Relaxed structures from a DFT study of Ti on In's site at the In core of the 30° Shockley partial in InP (F-43m)

They can include metastable forms and reference structures, such as a clean host or a free molecule. Learned potentials proposed many of the starting structures, and made any amorphous part.

The defect in the dipole's cell (In287P288Ti, charge +3), relaxed in r2SCAN:
576
Lattice="22.3452 -20.4671 0.9988 21.172 20.4671 -0.9253 0 0 16.707" pbc="T T T"
P 13.006 9.779 -0.402
P 27.514 9.782 -0.253
In 15.433 10.62 -0.284
In 29.909 10.642 -0.343
P 15.462 13.19 -0.27
In 17.97 3.834 -0.151
P 17.896 6.387 -0.226
P 25.144 6.374 -0.188
In 20.312 7.228 -0.188
In 27.541 7.233 -0.24
P 20.283 9.786 -0.21
In 22.696 10.629 -0.203
P 22.697 13.186 -0.17
In 25.104 14.035 -0.202
In 17.882 14.051 -0.176
P 22.813 2.966 -0.098
In 25.209 3.822 -0.114
P 17.939 16.625 -0.082
P 25.126 16.59 -0.122
In 20.376 17.47 -0.067
In 15.863 0.44 0.039
In 22.955 0.415 0.038
P 13.524 -0.481 0.141
In 20.707 -2.982 0.176
In 13.551 -3.034 0.293
In 27.986 -2.999 0.262
P 30.523 -7.245 0.4
P 32.967 -3.77 0.397
In 11.178 -6.565 0.482
In 32.943 -6.368 0.495
P 11.228 -4.052 0.493
P 8.74 -7.287 0.617
In 6.346 -3.009 0.734
In 35.406 -2.982 0.809
P 6.382 -0.447 0.867
In 4.049 0.465 0.986
P 42.881 -0.433 1.1
In 40.485 0.436 1.151
P 4.403 2.998 1.241
P 35.739 -0.431 1.282
In 6.859 3.825 1.304
P 6.918 6.382 1.421
In 35.937 3.871 1.508
P 9.971 -0.639 1.63
P 35.99 6.415 1.568
In 9.358 7.189 1.62
P 11.892 2.917 1.718
P 33.532 3.127 1.696
In 31.137 7.306 1.722
P 31.134 9.842 1.735
In 11.79 10.643 1.669
In 14.303 3.82 1.847
P 14.245 6.378 1.766
P 28.762 6.394 1.841
P 16.652 9.785 1.816
In 26.309 10.632 1.843
In 28.811 3.843 1.923
P 21.526 6.379 1.908
In 16.668 7.224 1.851
In 23.934 7.226 1.901
P 23.904 9.781 1.883
In 19.071 10.633 1.875
P 19.089 13.197 1.906
P 26.304 13.185 1.873
In 21.507 14.044 1.926
P 19.188 2.976 1.96
P 26.428 2.968 1.978
In 21.597 3.824 1.981
P 21.559 16.604 2.012
In 23.975 17.467 1.99
P 24.184 -0.444 2.134
P 31.369 -0.439 2.064
In 12.243 0.406 2.144
In 19.359 0.428 2.143
In 26.573 0.418 2.121
In 21.936 -16.615 2.243
P 16.957 -0.425 2.189
P 19.51 -17.482 2.287
P 22.001 -14.062 2.329
In 24.423 -13.212 2.339
In 21.997 -6.391 2.343
P 21.932 -3.837 2.269
In 17.107 -2.977 2.301
In 24.341 -2.996 2.284
In 33.628 0.672 2.326
In 17.212 -13.177 2.387
P 24.443 -10.653 2.372
P 17.205 -10.633 2.422
In 19.616 -9.787 2.373
In 26.866 -9.814 2.42
P 26.858 -7.251 2.391
P 19.586 -7.235 2.358
In 14.756 -6.397 2.446
P 14.713 -3.844 2.408
P 29.239 -3.843 2.374
In 31.65 -2.97 2.422
In 29.278 -6.41 2.469
In 9.962 -3.103 2.475
P 31.723 -10.699 2.566
In 12.378 -9.808 2.566
P 12.361 -7.264 2.607
P 34.156 -7.242 2.608
In 7.534 -6.437 2.713
In 36.59 -6.441 2.81
P 7.558 -3.887 2.772
In 7.815 0.425 2.799
P 36.636 -3.872 2.88
In 39.046 -2.967 2.989
P 2.947 -0.44 3.089
In 0.564 0.44 3.139
P 39.086 -0.352 3.2
Ti 36.787 0.412 3.359
P 8.132 2.923 3.376
P 37.09 2.824 3.575
In 10.592 3.716 3.746
P 10.583 6.301 3.73
In 34.779 7.282 3.656
In 32.377 3.994 3.816
P 32.355 6.514 3.801
In 13 7.199 3.837
P 13.006 9.777 3.775
In 29.923 10.667 3.835
In 27.55 7.246 3.931
P 27.525 9.797 3.923
In 15.432 10.622 3.896
P 15.456 13.192 3.91
P 15.529 2.969 3.973
P 30.047 2.973 3.987
In 17.954 3.817 4.031
P 17.888 6.376 3.952
P 25.153 6.381 3.989
In 20.305 7.226 3.989
P 20.284 9.786 3.965
In 22.698 10.636 3.973
P 22.712 13.196 4.005
In 17.874 14.057 3.982
In 25.123 14.053 3.974
P 22.821 2.971 4.078
In 25.216 3.828 4.058
P 17.923 16.633 4.061
P 25.184 16.615 4.053
In 20.358 17.47 4.1
P 27.78 -0.451 4.23
P 20.596 -0.435 4.221
In 15.666 0.425 4.239
In 22.988 0.422 4.216
In 30.161 0.406 4.169
P 23.125 -17.474 4.324
In 25.553 -16.612 4.334
In 18.318 -16.62 4.383
P 25.626 -14.057 4.431
In 20.801 -13.208 4.423
P 23.21 -7.244 4.438
In 18.383 -6.388 4.449
P 18.324 -3.836 4.383
P 25.571 -3.848 4.388
In 20.725 -2.986 4.353
In 27.983 -3.001 4.435
P 13.225 -0.435 4.369
P 18.379 -14.067 4.464
In 28.054 -13.216 4.501
P 20.811 -10.651 4.459
P 28.089 -10.652 4.519
In 16.008 -9.787 4.522
In 23.229 -9.802 4.456
P 15.98 -7.241 4.517
In 25.628 -6.407 4.468
In 13.478 -2.984 4.474
P 13.609 -10.652 4.617
In 30.517 -9.813 4.634
P 30.532 -7.232 4.574
P 32.986 -3.744 4.557
In 11.115 -6.353 4.668
In 32.95 -6.345 4.667
P 11.059 -3.766 4.686
P 8.734 -7.253 4.795
In 6.431 -3.002 4.902
In 35.449 -3.022 4.977
P 6.718 -0.441 4.991
In 4.273 0.425 5.127
P 42.818 -0.433 5.248
In 33.674 0.667 5.16
In 40.432 0.449 5.315
P 35.959 -0.481 5.424
P 4.438 2.979 5.406
In 6.882 3.81 5.46
P 6.93 6.373 5.583
In 35.962 3.92 5.667
P 35.995 6.452 5.724
In 9.363 7.193 5.787
In 11.793 10.652 5.842
P 11.841 2.883 5.926
P 33.586 3.108 5.874
P 14.231 6.355 5.947
In 31.137 7.309 5.901
P 31.133 9.844 5.914
In 14.274 3.789 6.035
In 28.814 3.844 6.048
P 28.763 6.396 6.013
In 16.657 7.213 6.027
P 16.648 9.778 5.993
In 19.067 10.635 6.046
In 26.306 10.627 6.017
P 19.193 2.977 6.133
P 21.526 6.38 6.082
In 23.934 7.226 6.073
P 23.901 9.78 6.059
P 19.083 13.203 6.069
P 26.297 13.179 6.055
In 21.504 14.048 6.095
In 23.975 17.479 6.146
P 31.556 -0.378 6.237
P 26.432 2.97 6.151
In 21.599 3.825 6.152
P 21.558 16.61 6.173
P 16.975 -0.434 6.287
P 24.188 -0.44 6.326
In 19.369 0.427 6.279
In 26.578 0.421 6.304
In 21.928 -16.607 6.412
P 19.501 -17.473 6.457
P 21.999 -14.054 6.506
In 24.419 -13.197 6.515
P 24.447 -10.641 6.547
P 19.589 -7.229 6.542
In 22.001 -6.388 6.523
P 14.713 -3.852 6.534
P 21.936 -3.834 6.455
P 29.268 -3.82 6.541
In 17.106 -2.984 6.457
In 24.346 -2.993 6.463
In 17.225 -13.167 6.568
P 17.21 -10.623 6.606
In 19.621 -9.781 6.554
In 26.87 -9.802 6.599
P 26.869 -7.238 6.567
In 14.761 -6.403 6.602
In 29.291 -6.392 6.642
In 31.681 -2.927 6.581
In 12.104 0.399 6.564
P 31.727 -10.695 6.739
In 12.378 -9.813 6.695
P 12.363 -7.27 6.695
P 34.16 -7.231 6.781
In 7.527 -6.45 6.905
In 9.926 -3.102 6.915
In 36.594 -6.429 6.995
P 7.526 -3.905 6.994
P 36.658 -3.852 7.081
In 39.102 -3.011 7.184
P 2.962 -0.423 7.174
In 7.675 0.442 7.223
In 0.563 0.439 7.253
P 39.363 -0.46 7.446
In 37.036 0.491 7.558
P 8.087 2.96 7.577
P 9.928 -0.63 7.739
P 37.127 3.027 7.737
In 34.776 7.306 7.823
In 10.559 3.736 7.942
In 32.356 3.947 7.944
P 10.574 6.316 7.908
P 13.005 9.781 7.949
P 32.369 6.477 7.967
In 12.996 7.204 8.012
In 29.909 10.643 8.016
P 15.557 2.974 8.146
P 17.895 6.389 8.128
In 27.542 7.234 8.104
P 20.28 9.79 8.138
P 27.514 9.783 8.1
In 15.431 10.623 8.073
In 22.694 10.632 8.148
P 15.462 13.194 8.091
In 25.102 14.038 8.15
P 30.019 3.005 8.155
In 17.968 3.836 8.203
In 25.21 3.826 8.227
P 25.144 6.377 8.165
In 20.31 7.232 8.162
P 22.694 13.189 8.18
In 17.89 14.034 8.172
P 25.122 16.593 8.228
In 30.219 0.466 8.272
P 22.814 2.969 8.254
P 17.959 16.598 8.263
In 20.388 17.466 8.286
P 20.554 -0.428 8.402
P 27.846 -0.44 8.387
In 15.861 0.441 8.393
In 22.958 0.418 8.393
P 23.124 -17.476 8.487
In 25.557 -16.617 8.491
In 20.709 -2.98 8.529
P 13.522 -0.481 8.496
In 18.363 -16.585 8.571
P 25.628 -14.06 8.595
P 18.406 -14.037 8.646
In 20.819 -13.187 8.605
P 20.826 -10.635 8.637
In 23.242 -9.79 8.636
P 23.223 -7.234 8.615
In 18.371 -6.38 8.627
In 25.64 -6.395 8.643
P 18.303 -3.826 8.561
P 25.59 -3.835 8.563
In 13.55 -3.034 8.647
In 28.006 -2.995 8.601
In 28.06 -13.23 8.667
P 28.089 -10.662 8.693
In 15.995 -9.777 8.699
P 15.961 -7.227 8.697
P 32.967 -3.763 8.731
P 13.583 -10.616 8.791
In 30.515 -9.821 8.809
P 30.525 -7.241 8.75
In 11.178 -6.564 8.835
In 32.942 -6.361 8.844
P 11.227 -4.051 8.847
P 8.739 -7.285 8.974
In 6.343 -3.008 9.086
In 35.411 -3.028 9.159
P 6.378 -0.445 9.215
In 4.043 0.467 9.331
P 35.716 -0.459 9.543
P 42.947 -0.441 9.452
In 40.571 0.441 9.529
P 4.399 2.999 9.591
In 6.856 3.826 9.655
In 35.989 3.95 9.839
P 6.918 6.383 9.774
In 33.554 0.685 9.945
P 35.984 6.476 9.899
P 9.966 -0.639 9.983
In 9.358 7.191 9.972
In 11.793 10.647 10.02
P 11.89 2.917 10.072
P 33.572 3.164 10.054
P 14.243 6.378 10.119
In 31.147 7.291 10.069
P 31.138 9.829 10.089
In 14.302 3.819 10.2
In 28.795 3.855 10.235
P 28.764 6.402 10.19
In 16.666 7.224 10.205
P 16.651 9.785 10.172
P 23.901 9.784 10.235
In 19.073 10.627 10.23
In 26.307 10.633 10.194
P 26.302 13.187 10.226
P 19.187 2.977 10.312
P 26.424 2.969 10.323
In 21.594 3.827 10.33
P 21.523 6.382 10.26
In 23.931 7.229 10.252
P 19.091 13.188 10.261
In 21.507 14.04 10.281
In 23.977 17.465 10.346
P 21.563 16.599 10.368
P 16.956 -0.425 10.542
P 24.205 -0.439 10.481
P 31.399 -0.435 10.458
In 12.239 0.406 10.498
In 19.356 0.428 10.495
In 26.599 0.421 10.455
P 19.535 -17.472 10.641
In 21.951 -16.608 10.595
P 21.939 -3.831 10.622
In 24.35 -2.991 10.633
P 22.011 -14.054 10.684
In 17.225 -13.161 10.743
In 24.431 -13.205 10.692
P 24.45 -10.646 10.725
In 19.623 -9.777 10.727
P 19.591 -7.226 10.711
P 26.864 -7.243 10.744
In 22.003 -6.385 10.695
P 29.254 -3.833 10.724
In 17.107 -2.977 10.654
P 17.21 -10.618 10.775
In 26.871 -9.808 10.773
In 14.756 -6.397 10.799
In 29.285 -6.406 10.821
P 14.712 -3.844 10.761
In 9.96 -3.103 10.829
In 31.679 -3 10.78
P 31.724 -10.697 10.918
In 12.379 -9.811 10.915
P 12.361 -7.267 10.959
P 34.16 -7.236 10.958
In 7.531 -6.434 11.068
P 7.554 -3.884 11.126
In 36.593 -6.424 11.172
In 7.809 0.425 11.151
P 36.648 -3.847 11.252
In 39.096 -3.014 11.35
P 2.97 -0.443 11.447
In 0.593 0.439 11.505
P 39.298 -0.449 11.574
In 36.949 0.483 11.661
P 8.129 2.923 11.729
P 37.112 3.021 11.909
In 34.783 7.285 12.014
In 10.59 3.715 12.099
P 10.582 6.301 12.083
P 13.004 9.776 12.128
In 32.32 3.957 12.16
P 32.366 6.479 12.151
In 12.999 7.199 12.19
In 29.925 10.663 12.185
P 15.528 2.968 12.326
P 29.992 3.004 12.341
P 17.888 6.374 12.305
P 25.151 6.383 12.339
In 20.304 7.225 12.344
In 27.546 7.248 12.281
P 20.283 9.785 12.323
P 27.525 9.798 12.274
In 15.428 10.623 12.251
In 22.697 10.634 12.328
P 15.455 13.195 12.269
In 17.882 14.031 12.348
In 25.122 14.052 12.329
P 22.818 2.972 12.426
In 17.954 3.816 12.384
In 25.21 3.831 12.404
P 22.711 13.194 12.362
P 17.942 16.595 12.436
P 25.183 16.614 12.41
In 30.14 0.472 12.52
In 20.368 17.459 12.463
P 27.79 -0.454 12.577
P 20.598 -0.434 12.569
In 15.664 0.424 12.592
In 22.99 0.422 12.558
P 23.13 -17.473 12.682
In 18.359 -16.593 12.74
In 25.556 -16.613 12.689
P 18.324 -3.835 12.735
P 25.577 -3.842 12.741
In 20.726 -2.986 12.705
P 13.223 -0.436 12.722
P 25.628 -14.058 12.785
P 18.398 -14.042 12.82
In 20.814 -13.191 12.778
P 20.819 -10.637 12.813
In 23.236 -9.793 12.81
P 23.214 -7.236 12.791
In 18.383 -6.387 12.802
In 25.633 -6.403 12.821
In 13.477 -2.986 12.828
In 27.993 -3.008 12.787
In 28.055 -13.218 12.854
P 28.087 -10.655 12.873
In 16.007 -9.787 12.876
P 15.979 -7.241 12.87
P 30.524 -7.241 12.93
P 32.97 -3.774 12.925
P 13.605 -10.65 12.972
In 30.514 -9.82 12.987
In 11.117 -6.359 13.023
In 32.944 -6.372 13.024
P 11.059 -3.77 13.039
P 8.734 -7.256 13.147
In 6.43 -3.001 13.258
In 35.416 -3.018 13.34
P 6.721 -0.441 13.349
In 4.277 0.425 13.491
P 42.865 -0.446 13.622
P 35.693 -0.446 13.727
In 40.493 0.441 13.682
P 4.438 2.978 13.764
In 6.881 3.809 13.816
P 6.929 6.372 13.938
In 35.982 3.937 14.026
P 35.982 6.464 14.095
In 9.362 7.191 14.142
In 33.534 0.681 14.235
P 33.562 3.162 14.243
In 11.793 10.646 14.198
P 11.841 2.882 14.279
P 14.23 6.354 14.301
In 31.141 7.299 14.252
P 16.649 9.775 14.345
P 31.135 9.835 14.261
In 14.274 3.789 14.389
In 28.78 3.861 14.434
P 21.527 6.377 14.436
P 28.758 6.406 14.367
In 16.657 7.21 14.38
In 23.934 7.224 14.428
P 23.902 9.778 14.413
In 19.068 10.63 14.408
In 26.307 10.625 14.371
P 19.086 13.196 14.441
P 26.298 13.176 14.408
P 19.194 2.975 14.486
P 26.411 2.967 14.502
In 21.601 3.823 14.507
In 21.506 14.044 14.454
P 21.561 16.605 14.539
In 23.977 17.477 14.506
P 16.976 -0.435 14.639
P 31.369 -0.447 14.64
In 19.37 0.426 14.63
P 24.179 -0.444 14.67
In 26.566 0.419 14.654
P 19.516 -17.476 14.818
In 21.934 -16.608 14.775
P 21.933 -3.835 14.807
In 17.105 -2.986 14.81
In 24.343 -2.996 14.816
P 22.002 -14.054 14.86
In 17.222 -13.168 14.923
In 24.421 -13.2 14.87
P 24.445 -10.643 14.902
In 19.619 -9.781 14.907
P 19.586 -7.23 14.896
P 26.86 -7.246 14.922
In 21.999 -6.39 14.877
P 14.713 -3.855 14.887
P 29.244 -3.838 14.906
In 12.105 0.399 14.918
P 17.207 -10.624 14.962
In 26.868 -9.809 14.953
In 14.761 -6.406 14.957
In 29.281 -6.41 15.001
In 31.668 -3.007 14.967
P 31.726 -10.698 15.093
In 12.38 -9.822 15.058
P 12.364 -7.278 15.051
P 34.159 -7.238 15.139
In 7.527 -6.451 15.257
P 7.527 -3.906 15.347
In 9.927 -3.103 15.268
In 36.589 -6.419 15.35
P 36.641 -3.84 15.436
In 39.091 -3.017 15.527
P 2.967 -0.426 15.543
In 0.569 0.435 15.63
In 7.678 0.442 15.58
P 39.289 -0.457 15.754
In 36.936 0.459 15.875
P 8.088 2.96 15.932
P 9.93 -0.631 16.093
P 37.099 3.001 16.094
In 34.775 7.288 16.209
In 10.561 3.735 16.296
P 10.574 6.315 16.262
P 32.357 6.486 16.328
In 32.322 3.958 16.36
In 12.996 7.202 16.367
P 15.558 2.973 16.499
P 29.991 3.002 16.514
In 30.145 0.466 16.711
P 20.551 -0.431 16.754
P 27.784 -0.448 16.75
P 23.126 -17.479 16.851
In 18.339 -16.603 16.918
In 25.558 -16.619 16.851
P 18.3 -3.829 16.914
P 25.575 -3.845 16.919
P 18.396 -14.053 16.998
P 25.627 -14.063 16.951
In 20.809 -13.197 16.956
In 28.059 -13.233 17.022
P 28.087 -10.665 17.048
P 20.819 -10.643 16.99
In 23.235 -9.798 16.99
P 23.215 -7.241 16.969
In 18.368 -6.383 16.982
In 25.631 -6.404 16.999
In 15.991 -9.782 17.055
P 15.959 -7.231 17.052
P 13.583 -10.631 17.157
In 30.513 -9.825 17.163
